DFT results

We ran DFT (r2SCAN) on Rh2BaO6 [P-31m, no. 162] and found that its lowest zone-centre optic mode frequency (negative when imaginary) is 88.29 cm-1. When ZnLi2GeTe2Se2 [P1, no. 1] is calculated with DFT (PBEsol), the lowest zone-centre optic mode frequency (negative when imaginary) is 44.75 cm-1, the orientationally averaged electronic relative permittivity εr,∞ is 7.472 and the n_avg (long-wavelength limit, mean over directions) is 2.734. We ran HSE06+D3 on orthorhombic SiS2 [Ibam] and found that its lowest zone-centre optic mode frequency (negative when imaginary) is 63.45 cm-1. We ran EAM (force field) on MoCu4 [R-3m] and found that its lowest zone-centre optic mode frequency (negative when imaginary) is 37.15 cm-1. When ReTi2V9 [Cmmm, no. 65] ((010) biaxial strain, ε = +2%) is calculated with DFT (PBEsol), the lowest zone-centre optic mode frequency (negative when imaginary) is 132.8 cm-1. We ran vdW-DF-cx on BN [P-6m2] (+0.5% uniaxial strain along [0001]) and found that its lowest zone-centre optic mode frequency (negative when imaginary) is 63.24 cm-1. We ran PET-OMAD-S (machine-learned potential) on VNaCl6 [R-3, no. 148] and found that its lowest zone-centre optic mode frequency (negative when imaginary) is 52.83 cm-1. We ran DFT (r2SCAN) on Pd2In3 [P-3m1] (-0.8% biaxial strain in the (0001) plane) and found that its lowest zone-centre optic mode frequency (negative when imaginary) is 92.44 cm-1. When KCO2H [Cmcm, no. 63] is calculated with DFT (PBEsol), the lowest zone-centre optic mode frequency (negative when imaginary) is 65.47 cm-1, the orientationally averaged electronic relative permittivity εr,∞ is 2.275 and the n_avg (long-wavelength limit, mean over directions) is 1.508. When Sc3S2 [R-3m] is calculated with DFT (r2SCAN), the lowest zone-centre optic mode frequency (negative when imaginary) is 135.7 cm-1. When Al2In2PAs3 [P-4m2, no. 115] is calculated with PBEsol+D3(BJ)-ATM, the lowest zone-centre optic mode frequency (negative when imaginary) is 53.11 cm-1. When SnCuNiRh [F-43m, no. 216] is calculated with hybrid DFT (HSE06), the lowest zone-centre optic mode frequency (negative when imaginary) is 155.7 cm-1. We ran DFT (r2SCAN) on Ga2Mg6N [Fm-3m, no. 225] and found that its lowest zone-centre optic mode frequency (negative when imaginary) is 82.29 cm-1. We ran DFT (PBEsol) on Li4NCl [R-3m] and found that its lowest zone-centre optic mode frequency (negative when imaginary) is 137.6 cm-1, its mean κ_lat (T = 300 K) is 3.205 W/(m K), its lattice thermal conductivity perpendicular to the c axis at 300 K is 3.488 W/(m K), its lattice thermal conductivity κL along c at 300 K is 2.638 W/(m K) and its lattice thermal conductivity (κxx + κyy + κzz)/3 at 300 K with one isotope per element is 3.241 W/(m K). When Ga2B3As3Sb2 [Imm2] is calculated with DFT (PBEsol), the lowest zone-centre optic mode frequency (negative when imaginary) is 52.13 cm-1. We ran DFT (r2SCAN) on Pd5MgAs [P4/mmm, no. 123] and found that its lowest zone-centre optic mode frequency (negative when imaginary) is 90.00 cm-1.